Simulation summary

We ran PBEsol on SnSiO4 (F-43m) and found that its Poisson's ratio (Voigt–Reuss–Hill average) is 0.405, its longitudinal wave speed cL in a polycrystal is 7.305 km s⁻¹, its aggregate shear-wave velocity VS is 2.920 km s⁻¹ and its Debye characteristic temperature from elastic data is 349.3 K.